Computed values

antipolar Pbca-ZrO₂ with 6.25% of the host cations replaced by gallium and 1.56% of the oxygen sites left vacant to compensate, in-plane lattice fixed to the polar phase's (111) plane at +1% biaxial strain, most stable orientation of this phase, one Zr₃₀Ga₂O₆₃ special quasirandom structure; r2SCAN+rVV10; average Bader charge of Ga 2.00 e; average Bader charge of Zr 2.69 e; average Bader charge of O -1.34 e
amorphous Si2N2O with 1.7 NH2, 3.4 OH and 3.4 NH per nm², etch step (*NH)(*O)Si(OH)2 + H2O(g) + H2O(g) → (*NH)Si(OH)3 + *OH + H2O(g) (H2O breaking the Si-O back bond, with a second H2O as the proton's relay; once the site has reacted with 1 H2O), at the Si that starts bonded to O at 1.62, O at 1.63, O at 1.66 and N at 1.71 Å, whose 1.66 Å bond breaks, 1.18 nm² cell; r2SCAN+rVV10 (remark: this method missed its lab check on barriers; a higher saddle may lie on the way; its edge-sharing tetrahedra may be unusually reactive; one patch of a glass that a learned potential made; one site of one small amorphous model; the saddle covers only a later part of the step; the saddle covers only part of the step; the surface is metastable, as it has a lower form); reverse activation energy relative to the adsorbed products 1.08 eV
YAG (yttrium aluminium garnet) (Ia3̄d, No. 230), Re substituting for Al (Re_Al), at the 16a Wyckoff position with 6 O nearest neighbours, average distance 1.92 Å; r2SCAN with HSE06 band edges (remark: such peaks were too low in GaN); luminescence band maximum for radiative capture of an electron by the defect with charge +2 3.09 eV
Re diffusion along the [12̄10] symmetric tilt boundary with a (101̄2) boundary plane in hcp Ru; DFT (r2SCAN) (remark: this method missed its lab check); total activation energy for diffusion along [12̄10] 3.83 eV; total activation energy for diffusion along [101̄1̄] 4.27 eV; minimum activation energy over directions, referenced to bulk diffusion -1.47 eV; activation enthalpy of s·δ·Dgb relative to volume diffusion, lowest-energy direction -1.52 eV
a-In-Ga-O (cation ratio In:Ga = 1:2), O atom (of a hydroxyl; neighbours Ga at 1.92 Å (which has 4 O), Ga at 2.13 Å (5 O), In at 2.42 Å (6 O); H at 0.991 Å; 0.99 Å from the defect) at interstitial H (charge -1; as a hydroxyl; nearest metals Ga at 2.4 Å, Ga at 2.5 Å, Ga at 2.6 Å, Ga at 2.6 Å and In at 2.8 Å); LAK on r2SCAN geometries (remark: such values missed their lab check; a learned potential made the glass; metals trap two of the electrons, and in HSE06 such forms are almost never as stable as charge +1; includes a lasting rearrangement of the glass); ¹⁷O NMR quadrupolar coupling parameter C_Q 4.59 MHz; EFG tensor asymmetry 0.87
amorphous Nb2O5, reaction Nb-O + H2S → Nb-SH + H-O of one molecule with one Nb-O bond, at one 3.39 Å bond picked for a low transition state, with the attacked Nb bonded to 5 O, and the leaving O to 2 Nb at angles of 113° and 134° to the bond; transition-state theory on r2SCAN+rVV10 (remark: not checked against measurements; a learned potential made the glass; other bonds change too; the search is unsure in glasses with a metal; rough, as the saddle's unstable mode wasn't resolved; the attacked bond doesn't fully break; a higher saddle may lie on the way; no tunnelling or back reaction); log10 of the rate constant in s⁻¹ from the pre-reaction complex at 400 °C 11.4; log10 of the rate constant in s⁻¹ from the pre-reaction complex at 900 °C 12.0
monoclinic zirconium(IV) oxide (P2₁/c, No. 14), Sr–vacancy complex (Sr_Zr–Vac_O), charge -1, spin 1/2, on the O site with 3 Zr at a mean 2.09 Å, about C1 symmetry, nucleus: Zr with 7 O at 2.04 to 2.29 Å, 3.53 Å from the atom with the most spin; PBEsol on HSE06 geometries (remark: not checked against measurements); e²qQ/h (⁹¹Zr) -22.0 MHz
4H-carborundum, B–Si complex (B_C–Si_C), 4H polytype, charge 0, spin 1/2, on the quasi-cubic site of C and the quasi-cubic site of C, about C1 symmetry, nucleus: Si with 3 C at 1.87 to 1.88 Å and 1 Si at 2.20 Å, 4.91 Å from the atom with the most spin; hybrid DFT (HSE06); spin density integrated over the atom's Voronoi cell 0.061 electrons; s-orbital spin population in the atom's PAW sphere 0.004 electrons; Np↑ − Np↓ in the atom's PAW sphere 0.026 electrons; integrated d spin density inside the atomic PAW sphere 0.006 electrons
Ta (P42/mnm), Zn migration by the interstitial mechanism; optB86b-vdW on r2SCAN geometries (remark: the same calculation in r2SCAN missed its lab check); maximum saddle-point energy along the path, referenced to the guest atom on a substitutional site 3.66 eV
Si₀.₅Ge₀.₅(100) with every dimer's Si capped by OH and its Ge by H, the OH groups on alternate sides of the row, band of the C-H stretch of CH3 bonded to N (one mode per cell) at the reacting site after the step O-H* + Hf(NMe2)4 → O-Hf(NMe2)3* + HNMe2, simulation cell of 1.2 nm²; DFT-PBEsol (remark: one random arrangement of the alloy; the product may have lower forms); harmonic frequency ω 2908 cm-1
cubic copper (Cu) (Fm3̄m, No. 225), rhodium atoms randomly occupying copper lattice sites, c = 12.0/100 per lattice site; DFT-PBEsol; theoretical density 9.75 g/cm^3; volume change relative to the perfect crystal with the same number of lattice sites (uncertainty at least 0.5 percentage points) 3.2 %
diamond cubic Si (Fd-3m), In on Si's site next to interstitial Ni, charge -1, atom: Si with 3 Si at 2.32 to 2.33 Å and 1 In at 2.53 Å, 2.5 Å from the defect; PBEsol ΔSCF on r2SCAN geometries (remark: such values missed their lab check; one k-point can split like atoms by about 0.3 eV; the frozen core may make Si's shifts 10 to 20% too large); Si 2p binding energy shift with respect to the pristine bulk -0.76 eV